DFT results

HSE06 (relaxed in HSE06) run on water molecule taken up intact or as two OH groups by a loosely packed amorphous InGaZnO4 network of density 5.24 g/cm³, at a site beside a void where it rests at charge 0 as two hydroxyls, with O bonded to Ga at 1.97 Å, Zn at 2.06 Å, In at 2.42 Å, and O bonded to Ga at 1.96 Å, Ga at 1.98 Å (remark: a learned potential made the glass; not checked against measurements, and a related check on crystals missed; one site in one model) finished: energy of the dissociated state (two OH groups) relative to the molecular state = -0.28 eV
hybrid DFT (HSE06) run on one extra H2O molecule (intact or dissociated into two OH groups) in amorphous In-Ga-Zn-O (In:Ga:Zn = 1:1:2), at a site beside a void where it rests at charge 0 as two hydroxyls, with O bonded to Ga at 1.87 Å, Zn at 2.03 Å, and O bonded to Zn at 2.04 Å, Zn at 2.19 Å, In at 2.19 Å (remark: a learned potential made the glass; not checked against measurements, and a related check on crystals missed; one site in one model; includes a lasting rearrangement of the glass) finished: energy of the dissociated state (two OH groups) relative to the molecular state = -0.33 eV